Within a collision-limit estimate on CCSD(T)//PBE0-D3(BJ), the gas-phase reaction ZrF3 → ZrF2 + F (remark: not checked against measurements; a ground state's spin is unsure) is found to have a log10 of an upper bound on the high-pressure rate constant in s⁻¹ (200 °C) of -57.2, a log10 of an upper bound on the high-pressure rate constant in s⁻¹ (300 °C) of -44.3 and a log10 of an upper bound on the high-pressure rate constant in s⁻¹ (400 °C) of -35.1.
Within a collision-limit estimate on CCSD(T)//PBE0-D3(BJ), the gas-phase reaction Zr(NMe2)3(OtBu) → Zr(NMe2)2(OtBu) + NMe2 (remark: not checked against measurements) is found to have a log10 of an upper bound on the high-pressure rate constant in s⁻¹ (200 °C) of -20.7, a log10 of an upper bound on the high-pressure rate constant in s⁻¹ (300 °C) of -13.6 and a log10 of an upper bound on the high-pressure rate constant in s⁻¹ (400 °C) of -8.6.
the gas-phase reaction TeHCl → TeCl + H was studied in a collision-limit estimate on r2SCAN-D4//PBE0-D3(BJ) (remark: not checked against measurements; spin-orbit coupling is treated only roughly), where its log10 of an upper bound on the high-pressure rate constant in s⁻¹ (200 °C) equals -11.8, its log10 of an upper bound on the high-pressure rate constant in s⁻¹ (300 °C) equals -7.0 and its log10 of an upper bound on the high-pressure rate constant in s⁻¹ (400 °C) equals -3.7.
Within a collision-limit estimate on ωB97M(2)//PBE0-D3(BJ), the gas-phase reaction AlEt3 → AlEt2 + Et (remark: not checked against measurements) is found to have a log10 of an upper bound on the high-pressure rate constant in s⁻¹ (200 °C) of -16.1, a log10 of an upper bound on the high-pressure rate constant in s⁻¹ (300 °C) of -9.8 and a log10 of an upper bound on the high-pressure rate constant in s⁻¹ (400 °C) of -5.4.